{"compound": "Ti3Co3Si2Ge", "space_group": "P-6, No. 174", "method": "r2SCAN", "total magnetic moment per atom [μB/atom]": 0.13}
{"compound": "MnCoPtNi", "space_group": "Imma", "method": "r2SCAN", "total magnetic moment per atom [μB/atom]": 1.60}